First-principles data

clean germanium (111) surface with a 2×2 array of adatoms, neutral S atom on Ge's site, 1.66 nm² simulation cell | HSE06-D3(BJ)//r2SCAN+rVV10 (remark: r2SCAN+rVV10 missed its lab check; includes a rearrangement of the surface) | energy of segregation from the sixth to the first (top) atomic layer at a site carrying an adatom, negative when favourable -1.93 eV | segregation energy from the sixth atomic layer to the second atomic layer, negative if favourable -1.98 eV